Computed values

1. O-site F dopant in amorphous InGaZnO (In/Ga/Zn = 10/1/1): DFT (r2SCAN) (remark: a learned potential made the glass; not checked against measurements; the sites that gave a value needn't be typical; some of the neutral vacancies are shallow in r2SCAN, and may ionise in a larger cell) standard deviation over sites of the Fermi level, counted upwards from the conduction band minimum, at which the ion takes two electrons and parts into a neutral O vacancy and a distant ion (charge +1) 0.24 eV